InFe3Ge2 (space group P6/mmm, hexagonal) was studied in r²SCAN, where its average interband ε₂ between 800 and 2500 nm equals 33.
Ir3CoCa2 (space group R-3m, rhombohedral) was studied in r²SCAN, where its average interband ε₂ between 800 and 2500 nm equals 50.
Within r²SCAN+rVV10, SnBiAs2 (space group R3m) is found to have an average interband ε₂ between 800 and 2500 nm of 27.
Within r²SCAN, CaCu2P4 (space group Fddd) is found to have an average interband ε₂ between 800 and 2500 nm of 5.9.
Nb3ZrB4 (space group Pmm2, orthorhombic) was studied in r²SCAN, where its average interband ε₂ between 800 and 2500 nm equals 31.
Within r²SCAN, Sc3Y2Si4 (space group P2_1/c, monoclinic) is found to have an average interband ε₂ between 800 and 2500 nm of 22.
Within r²SCAN, ThAsS (space group P4/nmm, tetragonal) is found to have an average interband ε₂ between 800 and 2500 nm of 6.4.
TaMnGaC (space group P63mc) was studied in r²SCAN, where its average interband ε₂ between 800 and 2500 nm equals 35.
Zn3AgY4 (space group R-3m, rhombohedral) was studied in r²SCAN, where its average interband ε₂ between 800 and 2500 nm equals 18.
NbTa4GeB2 (space group I4/mcm, tetragonal) was studied in r²SCAN, where its average interband ε₂ between 800 and 2500 nm equals 33.
Ir (iridium) (space group R-3m, rhombohedral) was studied in r²SCAN, where its average interband ε₂ between 800 and 2500 nm equals 67.
Within r²SCAN, SrMgZn2Ga2 (space group P-3m1) is found to have an average interband ε₂ between 800 and 2500 nm of 22.
Within r²SCAN, MnLaGe3 (space group P6_3/mmc, hexagonal) is found to have an average interband ε₂ between 800 and 2500 nm of 37.
Within r²SCAN, AuRhSr2 (space group P2_1/m, monoclinic) is found to have an average interband ε₂ between 800 and 2500 nm of 26.
Ru6Nb5Sb (space group Immm, orthorhombic) was studied in r²SCAN, where its average interband ε₂ between 800 and 2500 nm equals 37.
Zn3Mg4 (space group P6/mmm, hexagonal) was studied in r²SCAN, where its average interband ε₂ between 800 and 2500 nm equals 73.
Within r²SCAN, CoNiPd2As2 (space group Ibam) is found to have an average interband ε₂ between 800 and 2500 nm of 29.
Within r²SCAN, GaLa4SiN (space group Cmcm, orthorhombic) is found to have an average interband ε₂ between 800 and 2500 nm of 25.
Within r²SCAN, HfZr3Al8 (space group P3m1) is found to have an average interband ε₂ between 800 and 2500 nm of 41.
Sn3Rh4ScSr2 (space group P-4m2, tetragonal) was studied in r²SCAN, where its average interband ε₂ between 800 and 2500 nm equals 32.
Within r²SCAN, YTa6C3S6 (space group C2/m) is found to have an average interband ε₂ between 800 and 2500 nm of 11.
Within r²SCAN, Ga4BeRh5 (space group P4/mmm, tetragonal) is found to have an average interband ε₂ between 800 and 2500 nm of 18.
Sc2Pt3Cu3 (space group Pmmm) was studied in r²SCAN, where its average interband ε₂ between 800 and 2500 nm equals 29.
Zr2Zn2InAl (space group P-6m2) was studied in r²SCAN, where its average interband ε₂ between 800 and 2500 nm equals 29.